Computed values

## BaSr<sub>2</sub>RuSb<sub>2</sub>O<sub>6</sub> in P3m1, +2% (0001) biaxial strain
PBEsol+DMFT results
largest screened d-shell local moment in the paramagnetic phase: 0.055 μB
largest instantaneous d-shell magnetic moment: 0.999 μB
quasi-particle mass in units of the bare band mass: 1.034

## CoCr2Se4 in C2/m, +1.5% biaxial strain in the (001) plane
PBEsol+DMFT results
largest screened d-shell local moment in the paramagnetic phase: 3.122 μB
largest instantaneous d-shell magnetic moment: 3.379 μB